DFT results

- C12H8N2NaO8P (P-1): r²SCAN+rVV10 shifted to the HSE06 gap refractive index n at 7° from [100] (λ = 589 nm) 1.51, index of refraction at 589 nm almost perpendicular to the ab-plane 1.94, principal refractive index at 589 nm (21° from b) 2.28
- WTa6Ti2 (P-3m1): DFT (r2SCAN) Bader partial charge averaged over Ti sites 1.00 e, Bader partial charge averaged over Ta sites -0.18 e, Bader partial charge averaged over W sites -0.94 e
- Mo5V6Ge (Immm): DFT (r2SCAN) volume-specific absorption cross-section σ_abs/V of a small sphere in H₂O (400–700 nm) 9.3 μm²/μm³, volume-specific absorption cross-section σ_abs/V of a small sphere in H₂O (700–1350 nm) 3.1 μm²/μm³
- In4ScY3 (P4/mmm): DFT (r2SCAN) 4d-projected electron count per Y site in the occupied bands 2.1, normalized first moment of the occupied Y 4d projected density of states about E_F -2.03 eV, 3d-projected electron count per Sc site in the occupied bands 1.9, normalized first moment of the occupied Sc 3d projected density of states about E_F -1.74 eV, 5s-projected electron count per In site in the occupied bands 1.2, normalized first moment of the occupied In 5s projected density of states about E_F -6.01 eV